Calculated properties

At the DFT (PBEsol) level, the (100) facet of tetragonal Hg2SnSiAs4 (I-4, tetragonal) (thickness t = 15.0 Å) shows an electron affinity of 4.3 eV.

According to r2SCAN meta-GGA, the (100) facet of orthorhombic ordered Ge0.25Si0.75 (Pmmn, orthorhombic) (slab thickness 9.7 Å, H-passivated) has an electron affinity of 3.5 eV.

According to HISS, a nanosheet of orthorhombic MoSeTe (Imm2, orthorhombic) (number of layers: 1) has an electron affinity of 3.9 eV.

According to DFT (PBEsol), the (010) facet of monoclinic In3AlN2As2 (Cm, monoclinic) (thickness t = 3.6 Å) has an electron affinity of 3.8 eV.

According to BLYP, a (11-20) film of CuIrS2 (about 14 Å thick (on the ordered crystal's own axes), with Rh for the outermost Ir) has an electron affinity of 4.8 eV.

At the HSE06 hybrid DFT level, the (100) facet of tetragonal CuHg2BS4 (I-4, tetragonal) (thickness t = 13.6 Å) shows an electron affinity of 5.0 eV.

At the r2SCAN meta-GGA level, the (010) facet of orthorhombic In2SnTeO8 (Cmmm, orthorhombic) (thickness t = 10.5 Å) shows an electron affinity of 6.0 eV.

At the r2SCAN+D4 level, the (110) facet of tetragonal ordered CdS0.5Se0.5 (I-42d, tetragonal) (thickness t = 8.4 Å) shows an electron affinity of 4.2 eV.

At the HISS level, the (010) facet of monoclinic Sr2SbSnP (P21/m, monoclinic) (thickness t = 17.6 Å) shows an electron affinity of 3.4 eV.

According to HSE06 hybrid DFT, the (100) facet of orthorhombic CsO2Cl (Cmcm, orthorhombic) (thickness t = 12.9 Å) has an electron affinity of 1.6 eV.

At the r2SCAN+D3(BJ)-ATM level, the (010) facet of monoclinic CuAl2Se3I (Cm, monoclinic) (thickness t = 3.9 Å) shows an electron affinity of 3.6 eV.

At the HSE06 hybrid DFT level, a neutral Se-on-In antisite (site 7 of 8) in a sheet of In8Te2Se3S3 (32-atom cell) (remark: doubtful: the cell, or its vacuum, may be too small for this result) shows an electron affinity of 4.3 eV.

At the HSE06 hybrid DFT level, the (001) facet of tetragonal Ba2NiN2 (I4/mmm, tetragonal) (thickness t = 12.6 Å) shows an electron affinity of 0.9 eV.

According to HISS, the (101) surface of Lu2MoO6 (I-42m) (3.9 Å film) has an electron affinity of 2.6 eV.

According to SG4, the (001) facet of orthorhombic BaTeS3 (Pnma, orthorhombic) (thickness t = 22.0 Å) has an electron affinity of 2.8 eV.

According to r2SCAN meta-GGA, the neutral point defect Se_{Sn} in a sheet of Sn2TeSe6 (simulation box of 27 atoms) has an electron affinity of 5.0 eV.

At the r2SCAN meta-GGA level, the (101) facet of tetragonal AcZnAsO (P4/nmm, tetragonal) (thickness t = 7.6 Å) shows an electron affinity of 2.9 eV.

According to HSE06 hybrid DFT, the (11-20) facet of rhombohedral CsYbS2 (R-3m, rhombohedral) (thickness t = 4.0 Å) (remark: 4f levels left out) has an electron affinity of 1.7 eV.

According to DFT (PBEsol), the (11-20) facet of rhombohedral NaScS2 (R-3m, rhombohedral) (thickness t = 3.7 Å) has an electron affinity of 3.1 eV.

According to DFT (PBEsol), the (001) surface of LiCaAs (Pnma) (3.9 Å film) has an electron affinity of 1.8 eV.

At the r2SCAN meta-GGA level, the (10-11) surface of SrBi2O6 (P63/mcm) (8.8 Å film) shows an electron affinity of 6.2 eV.

At the HSE06@PBE level, a nanosheet of trigonal ordered In0.5Ga0.5Se (P3m1, trigonal) (2 monolayers) shows an electron affinity of 4.3 eV.

According to r2SCAN+D3(BJ)-ATM, the (110) facet of orthorhombic Cu2SnSSe2 (Cmc21, orthorhombic) (thickness t = 17.6 Å) has an electron affinity of 4.8 eV.

According to DFT-LDA, the (010) facet of monoclinic LiSeAsS (Cm, monoclinic) (thickness t = 13.2 Å) has an electron affinity of 4.8 eV.

At the N12 level, the (010) facet of monoclinic Mg2C3 (magnesium sesquicarbide) (C2/m, monoclinic) (thickness t = 11.6 Å) shows an electron affinity of 2.2 eV.

According to vdW-DF-C09, the (010) facet of orthorhombic Li2TlCl3 (Immm, orthorhombic) (thickness t = 5.1 Å) has an electron affinity of 2.4 eV.

According to DFT-LDA, the (110) facet of galena (lead(II) sulfide) (Fm-3m, cubic) (thickness t = 12.5 Å) has an electron affinity of 3.8 eV. As measured, PbS (Fm-3m) has an electron affinity of 4.6 eV (300 K).

At the r2SCAN meta-GGA level, the (100) surface of BaCaCdPAs (Cmc21) (4.4 Å film) shows an electron affinity of 1.6 eV.

At the HSE12s level, the (010) facet of monoclinic SrFeO2Cl (C2/m, monoclinic) (thickness t = 7.8 Å) (remark: not the ground state) shows an electron affinity of 2.3 eV.

At the TM level, a sheet of BiSbSe2Te (P21/m) (1 layer) shows an electron affinity of 4.6 eV.

According to HISS+SOC, a nanosheet of monoclinic MgAu2F8 (C2/m, monoclinic) (number of layers: 1) has an electron affinity of 4.9 eV.

At the r2SCAN+rVV10 level, the (110) surface of K2NiO2 (I4/mmm) (8.3 Å film) shows an electron affinity of 2.6 eV.